When orthorhombic AuLaSrSTe$_2$ (Cmcm) is calculated with HSE06, the calculated E$_g$ (direct) is 1.460 eV.
When rhombohedral TaSe$_2$H (R3m) is calculated with rev-vdW-DF2, the calculated E$_g$ (direct) is 1.942 eV.
When SnInPSe (P3m1) is calculated with HSE06+D3(BJ), the calculated E$_g$ (direct) is 0.721 eV.
When monoclinic InNaSe$_2$ (C2) is calculated with LDA, the calculated E$_g$ (direct) is 0.716 eV.
When tetragonal ordered LiGa$_{0.5}$Al$_{0.5}$O$_2$ (I-4) is calculated with HSE06, the calculated E$_g$ (direct) is 6.027 eV.
When orthorhombic TiLiNO (Pmmn) is calculated with QSGW, the calculated E$_g$ (direct) is 2.758 eV.
We ran HSE06 on In2Al3AsP4 (R3m) and found that its calculated E$_g$ (direct) is 2.413 eV and its hole eff. mass (directional harmonic avg.) is 0.295 m₀.
We ran HSE06 on orthorhombic Be$_2$SbN$_3$ (Cmc2$_1$) (pressure: 10 GPa) and found that its calculated E$_g$ (direct) is 3.372 eV.
When cubic LuNaCs$_2$Br$_6$ (Fm-3m) (same cell size and shape as Cs$_2$NaLuCl$_6$) is calculated with RS-DDH, the calculated E$_g$ (direct) is 6.693 eV.
When trigonal Cd$_2$MgS$_2$Te (P3m1) is calculated with HSE06, the calculated E$_g$ (direct) is 1.013 eV.
We ran LDA on orthorhombic ordered AlP$_{0.5}$Sb$_{0.5}$ (Pmc2$_1$) (pressure: 4 GPa) and found that its calculated E$_g$ (direct) is 0.777 eV.
We ran TPSSh on orthorhombic InAgSeTe (I2$_1$2$_1$2$_1$) and found that its calculated E$_g$ (direct) is 0.758 eV.